DFT results

Calculations on Bi3SmO4Cl4 (P4mm) with HSE06 hybrid DFT yield a cell volume per atom of 18.9 Å3/atom.
Calculations on Ti2ZrS (P42/n) with r2SCAN meta-GGA yield a cell volume per atom of 16.4 Å3/atom.
Calculations on InAsTe3 (P21/m) with r2SCANh yield a cell volume per atom of 31.1 Å3/atom.
With r2SCAN meta-GGA, we obtain for Al3Gd2Si4 (Cmce) a cell volume per atom of 18.4 Å3/atom.